First-principles data

Measurements on Cs2MnCl4 (phase not stated) find a formation enthalpy of -333.8 kcal/mol (298 K, solution calorimetry). We ran r²SCAN+rVV10 on Cs2MnCl4 (I4/mmm, no. 139) (remark: not the ground state) and found that its formation energy from the elements is -2.12 eV atom⁻¹.
We ran SCAN+rVV10 on Ca2ScCu4Ge3 (P-4m2, no. 115) and found that its formation energy from the elements is -0.46 eV atom⁻¹.
When Pb8S5Se3 (C2/m) (C2/m order with 38% unlike pairs) is calculated with PET-OMat-S (machine-learned potential), the formation energy from the elements is -0.55 eV atom⁻¹.
When Zr4V5 (I4/mmm) (spins ferromagnetic) is calculated with DFT-PBEsol, the formation energy from the elements is 0.15 eV atom⁻¹.
We ran DFT-PBEsol on V6PdGa (Pm-3, no. 200) and found that its formation energy from the elements is -0.18 eV atom⁻¹.
When Si2Ge3C (P3m1) is calculated with DFT-PBEsol, the formation energy from the elements is 0.40 eV atom⁻¹.
We ran DFT (LDA) on CSe2 (P42/mnm, no. 136) and found that its formation energy from the elements is 0.88 eV atom⁻¹.
When Ca6SnSiO2 (P4/mmm, no. 123) is calculated with BLYP (remark: doubtful: it includes the strain energy of another functional's geometry), the formation energy from the elements is -1.62 eV atom⁻¹.
We ran DFT-r2SCAN on La2Zn3In5 (C2, no. 5) and found that its formation energy from the elements is -0.45 eV atom⁻¹.
We ran DFT-r2SCAN on Ga2Al4P3Sb3 (P-4m2, no. 115) (P-4m2 site ordering, fraction of unlike pairs = 44%) and found that its formation energy from the elements is -0.38 eV atom⁻¹.
In experiments on TiS2 (hexagonal, P-3m1), the formation enthalpy is -407.1 kJ/mol, or -1.406 eV/atom (298 K). We ran MS-PBEl on cubic TiS2 (Fd-3m) and found that its formation energy from the elements is -1.29 eV atom⁻¹.
When CoNi8 (I4/mmm, no. 139) is calculated with DFT-HSE06 (remark: doubtful: it includes the strain energy of another functional's geometry), the formation energy from the elements is -0.10 eV atom⁻¹.